DFT results

Formula & System & Method & Remark & Harmonic wavenumber [cm⁻¹] \\
\hline
low quartz (SiO2) & Al_Si–Cu_i, charge +1, C1 symmetry, local vibrational mode: the 2nd highest of 2, mostly of atoms other than the defect's Al, in a phonon gap & r2SCAN & its lab check passed, but had no case like this; may lie within the host's longitudinal optical band & 904 \\